1. orthorhombic In₄Rh₃ (space group Cmmm, no. 65): WC density of states within about 0.2 eV of the Fermi level 0.490 states/eV per atom
2. tetragonal AlW₂ (space group I4/mcm, no. 140), in the Nb₂Al lattice: rev-vdW-DF2 density of states within about 0.2 eV of the Fermi level 0.703 states/eV per atom